Calculated properties

According to PET-MAD-S 1.6 (machine-learned potential), antifluorite dilithium selenide (under uniaxial strain of +1% in the [111] direction) has a mean phonon thermal conductivity κph at a temperature of 300 K of 10.75 W/(m·K), a phonon thermal conductivity κph in the plane normal to c at 300 K of 10.95 W/(m·K), a c-axis phonon thermal conductivity κph at T = 300 K of 10.35 W/(m·K) and an orientation-averaged phonon thermal conductivity at 300 K for isotopically pure material of 11.67 W/(m·K).